First-principles data

Q: What does DFT-r2SCAN give for the (001) surface of tetragonal ordered Mg1.5Zn0.5In in P4/mmm, no. 123 (terminated by In over Mg)?
A: The work function is 4.28 eV.

Task: estimate the r²SCAN with HSE06 band edges result for Eu substituting for Bi in monoclinic Bi2O2S3Sr2 in C2/m, no. 12.
Answer: unpaired electrons (charge 0) 6, unpaired electrons (charge -1) 7 and unpaired electrons (charge -2) 8